Simulation summary

crystal; case; functional; Bader charge of the reacting W atom at the transition state [e]; Bader charge of the reacting C atom at the transition state [e]; Bader charge of the reacting H atom at the transition state [e]
bare W(110); "reaction Hf(NMe2)4 → C8H23HfN4* + H* (by C-H scission; Hf(NMe2)4 = tetrakis(dimethylamido)hafnium) at a full inhibitor layer of FC6H4NH2 (bound by FC6H4NH2 → C6H5NF* + ½ H2; 2.7 per nm²), less one molecule per cell,, 1.48 nm² cell"; r²SCAN+rVV10; 0.20; 0.08; -0.08